First-principles data

Formula & Method & Remark & Result \\
\hline
ZnSnSb2(110)/zinc-blende BN(110) stack & r2SCAN+rVV10 & - & interfacial work of separation 0.24 J/m^2; minimum atom–atom distance between film and substrate 2.18 Å; interface dipole (ID) -0.52 eV \\
LiH(100)/PrBr3(10-11) stack & r2SCAN+rVV10 & - & interfacial work of separation 0.15 J/m^2; minimum atom–atom distance between film and substrate 2.89 Å; interface dipole (ID) 0.05 eV \\
C2/c Nb2O5(100) on P4/ncc Sr3SiO5(110) & r2SCAN+rVV10 & - & interfacial work of separation 1.62 J/m^2; minimum atom–atom distance between film and substrate 1.87 Å; interface dipole (ID) 2.67 eV \\
CaCN2(01-12)/AlInN2(100) [wurtzite (11-20)] stack & r2SCAN+rVV10 & - & interfacial work of separation 1.02 J/m^2; minimum atom–atom distance between film and substrate 1.97 Å; interface dipole (ID) -2.14 eV \\
AgMg(110) bonded to 4H-type SiC(10−10) & r2SCAN+rVV10 & this method failed its lab check & interfacial work of separation 2.31 J/m^2; work of adhesion (limited to the metal's work of cohesion) 2.18 J/m^2; contact angle (CA) 0 deg \\
SrZnO2(001)/LaRhO3(110) stack & r2SCAN+rVV10 & - & interfacial work of separation 1.52 J/m^2; minimum atom–atom distance between film and substrate 2.02 Å; interface dipole (ID) 1.09 eV \\
Cr(110) bonded to MoB2(01−12) & r2SCAN+rVV10 & this method failed its lab check & interfacial work of separation 3.90 J/m^2; work of adhesion (limited to the metal's work of cohesion) 3.90 J/m^2; contact angle (CA) 76 deg \\
NaCl(110)/InS(100) stack & r2SCAN+rVV10 & - & interfacial work of separation 0.20 J/m^2; minimum atom–atom distance between film and substrate 2.81 Å; interface dipole (ID) -1.13 eV \\
Pm-3m ZrRh3(110) on Pnma PtSi(101) & r2SCAN+rVV10 & - & interfacial work of separation 4.26 J/m^2; minimum atom–atom distance between film and substrate 2.22 Å; work function of the film minus that of the substrate -0.61 eV \\
Ag(111) bonded to VN(110) & r2SCAN+rVV10 & - & interfacial work of separation 2.04 J/m^2; work of adhesion (limited to the metal's work of cohesion) 2.04 J/m^2; contact angle (CA) 49 deg; vertical distance across the interface 2.24 Å \\
SrRuO3(100)/cubic GaN(110) stack & r2SCAN+rVV10 & this method failed a lab check: work of separation & interfacial work of separation 2.42 J/m^2 \\
Be(0001) bonded to C54-type TiSi2(111) & r2SCAN+rVV10 & this method failed its lab check & interfacial work of separation 1.94 J/m^2; work of adhesion (limited to the metal's work of cohesion) 1.94 J/m^2; contact angle (CA) 92 deg \\
MoP(10-10)/Cu2MgSiS4(110) stack & r2SCAN+rVV10 & this method failed a lab check: work of separation & interfacial work of separation 0.61 J/m^2 \\
GeSb2Te4(0001)/hexagonal MoS2(0001) stack & r2SCAN+rVV10 & - & interfacial work of separation 0.28 J/m^2; minimum atom–atom distance between film and substrate 3.56 Å; interface dipole (ID) -0.15 eV \\
Pm-3m CsCl(110) on Fd-3m ZnRh2O4(110) & r2SCAN+rVV10 & - & interfacial work of separation 1.17 J/m^2; minimum atom–atom distance between film and substrate 2.37 Å; interface dipole (ID) -1.99 eV \\
P63/mmc MoTe2(0001) on R-3c AlF3(0001) & r2SCAN+rVV10 & - & interfacial work of separation 0.17 J/m^2; minimum atom–atom distance between film and substrate 3.15 Å; interface dipole (ID) -0.14 eV \\
KLaO2(10-14)/trigonal La2O3(01-11) stack & r2SCAN+rVV10 & - & interfacial work of separation 0.86 J/m^2; minimum atom–atom distance between film and substrate 2.37 Å; interface dipole (ID) -1.13 eV \\
Pbam PbZrO3(100) on F-43m CdTe(110) & r2SCAN+rVV10 & - & interfacial work of separation 0.32 J/m^2; minimum atom–atom distance between film and substrate 2.24 Å; interface dipole (ID) -0.31 eV \\
AgMg(110) on CaMoO4(112) (scheelite structure) & r2SCAN+rVV10 & this method failed its lab check & interfacial work of separation 0.86 J/m^2; work of adhesion (limited to the metal's work of cohesion) 0.86 J/m^2; contact angle (CA) 102 deg \\
Ba2ZnSb2(110)/InPO4(010) stack & r2SCAN+rVV10 & - & interfacial work of separation 1.29 J/m^2; minimum atom–atom distance between film and substrate 2.54 Å; interface dipole (ID) -3.43 eV \\
Pt(001) bonded to β-silicon nitride-type Si3N4(10−10) & r2SCAN+rVV10 & this method failed its lab check & interfacial work of separation 2.78 J/m^2; work of adhesion (limited to the metal's work of cohesion) 2.78 J/m^2; contact angle (CA) 84 deg \\
Cu2ZnSiS4(110)/NiF2(100) stack & r2SCAN+rVV10 & - & interfacial work of separation 0.32 J/m^2; minimum atom–atom distance between film and substrate 2.72 Å; interface dipole (ID) -0.72 eV \\
Nb2Se3(10-1)/RuSi(100) stack & r2SCAN+rVV10 & this method failed a lab check: work of separation & interfacial work of separation 1.26 J/m^2 \\
GdAlO3(100)/K2SO4(010) stack & r2SCAN+rVV10 & - & interfacial work of separation 0.85 J/m^2; minimum atom–atom distance between film and substrate 1.99 Å; interface dipole (ID) 1.33 eV \\
AuSn4(010)/LaP(100) stack & r2SCAN+rVV10 & this method failed a lab check: work of separation & interfacial work of separation 0.96 J/m^2 \\
body-centered cubic W(110)/SrTiO3(110) stack & r2SCAN+rVV10 & this method failed a lab check: work of separation & interfacial work of separation 2.00 J/m^2 \\
ZnSnP2(100)/Ge(100) stack, fit 2 & r2SCAN+rVV10 & - & interfacial work of separation 1.35 J/m^2; d_min across the interface 2.38 Å; interfacial dipole step Δ_dip 0.21 eV \\
Zr2Se(110)/Ni3Ge(110) stack & r2SCAN+rVV10 & - & interfacial work of separation 4.32 J/m^2; minimum atom–atom distance between film and substrate 2.41 Å; work function of the film minus that of the substrate -0.79 eV \\
SiGe(110)/InGaP2(112) [zincblende (110)] stack, fit 2 & r2SCAN+rVV10 & - & interfacial work of separation 2.39 J/m^2; d_min across the interface 2.28 Å; interfacial dipole step Δ_dip 0.23 eV \\
SrBi2Ta2O9(100)/Bi2TeO6(010) stack & r2SCAN+rVV10 & - & interfacial work of separation 2.84 J/m^2; minimum atom–atom distance between film and substrate 2.30 Å; interface dipole (ID) 0.37 eV \\
Ag(111) bonded to Pd-ended PdCoO2(0001) & r2SCAN+rVV10 & - & interfacial work of separation 3.26 J/m^2; work of adhesion (limited to the metal's work of cohesion) 2.48 J/m^2; contact angle (CA) 0 deg; vertical distance across the interface 2.37 Å \\
P3121 Te(10-10) on Fm-3m LaP(100) & r2SCAN+rVV10 & - & interfacial work of separation 0.62 J/m^2; minimum atom–atom distance between film and substrate 2.55 Å; interface dipole (ID) 1.06 eV \\